Calculated properties

## AgNbCl6 (C2), orbitals: Ag Cl Nb
r²SCAN+rVV10 results
proportion of niobium d states at the conduction-band edge of an isolated monolayer: 69 %